First-principles data

[r2SCAN with semicore states] indium gallium oxide (amorphous, 1 In per 5 Ga), Ga atom (bonded to 5 O at 1.83 to 2.05 Å), non-defective cell, melt-quench realization 7 (remark: such values missed their lab check; a learned potential made the glass): NQCC C_Q for Ga-71 = 22.3 MHz
[r2SCAN ΔSCF on r2SCAN+rVV10 geometries] bare Cu2O(111), F atom (bonded to Cu of the surface; one of 2 alike) of reacted NF3 (split into NO (with O from the slab, with no bond to the surface) and 3 × F (on Cu)), coverage 0.81 per nm² (remark: not checked against measurements; another termination may be more stable; the surface is metastable, as it has a lower form; includes a rearrangement of the slab; other products may be lower): F 1s BE shift, initial-state part (reference: F bonded to N in gas-phase NF3) = -3.78 eV
[r2SCAN] amorphous In-Ga-Zn oxide (In:Ga:Zn = 5:1:6), In atom (bonded to 6 O; to 5 O without the defect; 2.88 Å from the defect) at interstitial H (charge -1; as a hydroxyl; nearest metals Zn at 2.2 Å, Zn at 2.4 Å, In at 2.5 Å, Zn at 2.7 Å and In at 2.7 Å) (remark: not checked against measurements; a learned potential made the glass; it may ionize in a larger cell; metals trap two of the electrons, and in HSE06 such forms are almost never as stable as charge +1; without the cell's charged background, about 0.2 eV higher per unit of positive charge; with the core hole its sign may differ): In 1s binding energy shift in the initial-state approximation, relative to the In mean in the pristine film = -0.04 eV, initial-state indium 1s core-electron binding energy minus that of the same atom without the defect = 0.12 eV
[HSE06 (relaxed in HSE06)] interstitial hydrogen in amorphous indium hafnium oxide (In:Hf = 5:1), 155-atom model no. 4 (remark: a learned potential made the glass; the activation energy is too high, to judge by measurements on In-Ga-Zn oxides): minimax barrier for long-range diffusion starting at the lowest-energy site, charge state +1 = 1.39 eV
[LAK on r2SCAN geometries] indium gallium oxide (amorphous, 3 In per 1 Ga), Ga atom (neighbours O at 1.82, 1.85 and 1.87 Å; H at 1.57 Å; nearest metal In at 3.24 Å; 1.57 Å from the defect) at interstitial H (charge -1; as H on metal; nearest metals Ga at 1.6 Å, In at 2.4 Å, In at 3.1 Å, In at 3.3 Å and Ga at 3.6 Å) (remark: such values missed their lab check; a learned potential made the glass; usually not the lowest form at this charge; includes a lasting rearrangement of the glass): NQCC C_Q for Ga-71 = -16.4 MHz, quadrupole asymmetry parameter η = 0.70
[r2SCAN] O vacancy with added NH near the interface of SiO2 on the polar faces of GaN, a-SiO2/GaN(0001) Ga-face, interface 1, 0.7 Å into the a-SiO2 (remark: one site in one model; shallow levels aren't counted): stable charge state q for E_F anywhere in the GaN band gap = 0.00 e
[binary-encounter-Bethe (BEB) theory on G0W0 levels//ωB97X-D3(BJ)] gaseous AlMe(iPr), name: isopropyl(methyl)aluminium (remark: not checked against measurements): Maxwellian-averaged ionization rate coefficient at an electron temperature of 2 eV = 9.1e-16 m³/s, Maxwellian-averaged ionization rate coefficient at an electron temperature of 3 eV = 5.3e-15 m³/s, Maxwellian-averaged ionization rate coefficient at an electron temperature of 5 eV = 2.8e-14 m³/s, Maxwellian-averaged ionization rate coefficient at an electron temperature of 10 eV = 1.3e-13 m³/s
[r2SCAN] gallium zinc oxide (amorphous, 2 Ga per 1 Zn), O atom (bonded to 1 Ga and 2 Zn; 3.77 Å from the defect) at interstitial H (charge -1; as a hydroxyl; nearest metals Ga at 2.2 Å, Ga at 2.2 Å, Zn at 2.4 Å, Ga at 2.9 Å and Ga at 3.1 Å) (remark: such values missed their lab check; a learned potential made the glass; metals trap two of the electrons): NQCC C_Q for ¹⁷O = 4.68 MHz, quadrupole asymmetry parameter η = 0.83
[r2SCAN+rVV10] polar o-Hf0.5Zr0.5O2 with 18.8% of the cations replaced by Cr and 4.69% of the O sites left vacant as compensation, 0 GPa, Hf13Zr13Cr6O61 quasirandom supercell, single configuration: effective coordination of Cr atoms = 5.2, average length of bonds to Cr = 1.983 Å, average length of bonds to Hf = 2.113 Å, average length of bonds to Zr = 2.133 Å
[r2SCAN] cubic MgO (magnesium oxide) (#225), O self-interstitial, charge +1, C2h symmetry, local vibrational mode: the only one, mainly a stretch of O-O (remark: its lab check passed, but had no case like this): isotopic shift in harmonic frequency when the defect's ¹⁶O is replaced by ¹⁸O = -30.3 cm-1, Δω_harm (¹⁶O → ¹⁸O, one O at 1.36 Å from the defect O) = -30.3 cm-1
[detailed balance with unit sticking on rev-vdW-DF2] CH4 on a ScSi(010) surface terminated by both Sc and Si atoms (indexed with c < a < b) (remark: this method missed its lab check on binding energies): lg(k_des/s⁻¹) at T = 200 °C = 11.2, lg(k_des/s⁻¹) at T = 300 °C = 11.4, lg(k_des/s⁻¹) at T = 400 °C = 11.6
[r2SCAN] trigonal intermetallic Cu2Al3 (#164), isolated 2.99 nm thick (0001) slab, slab of 30 atomic planes cleaved to leave Al 0.95 Å above the underlying Cu plane on each face, conduction along [11-20] at 300 K (remark: not checked against measurements; magnetic here, unlike the bulk, perhaps spuriously; another spin state competes): width-normalized ballistic conductance = 21.2 G₀/nm, ballistic conductance per unit area = 0.550 ×10¹⁵ S/m², ballistic conductance per unit area relative to bulk = 1.00, fraction of bulk conductivity at the same constant scattering time = 0.810, G↑/(G↑ + G↓) in the ballistic limit (↑ = majority spin) = 52 %
[HSE06 on r2SCAN+rVV10 geometries] (11-20) 180° domain wall in wurtzite Al0.667Mg0.167Hf0.167N, armchair 180° wall, one random site decoration, 240 sites (remark: not checked against measurements): domain wall formation energy (DWE) = 235 mJ/m², average domain wall migration barrier per unit area for a one-step advance of a flat wall = 157 mJ/m²
[r2SCAN on HSE06 geometries] zinc blende Si0.5Ge0.5, Pd replacing Si, an ordered alloy, charge -1, spin 1/2, about C1 symmetry, nucleus: Ge with 4 Si at 2.40 to 2.41 Å, 6.13 Å from the atom with the most spin (remark: not the lowest state that a search found; the ground state is unsure; sensitive to the k-mesh): integrated spin magnetization in the atom's Voronoi volume = 0.029 electrons
[r2SCAN on r2SCAN+rVV10 geometries] fluorinated anatase TiO2 (101), terminal F density 5.2 nm⁻², bridging F density 5.2 nm⁻², surface Ti atom (bonded to F and 4 O, and to O of the adsorbate; 1.8 Å below the adsorbate-free surface's top heavy atom) beside reacted MoO2Cl2 (turned into Cl2FMoO2 (with F from the slab, on F and Ti)), coverage 0.86 × 10¹⁴ cm⁻² (remark: other products may be lower): Q_Bader of Ti (ground state) = 2.36 e
[r2SCAN+rVV10] Ti-doped layered hexagonal Zn0.67Mg0.33O with charge-compensating cation vacancies (Ti on 4.17%, vacancies on 4.17% of cation sites), layers held flat, 0 GPa, Zn28Mg16Ti2O48 quasirandom supercell, single configuration: effective coordination of Zn atoms = 4.6, average length of bonds to Zn = 2.031 Å, effective coordination of Mg atoms = 4.6, average length of bonds to Mg = 2.021 Å, effective coordination of Ti atoms = 4.5, average length of bonds to Ti = 1.886 Å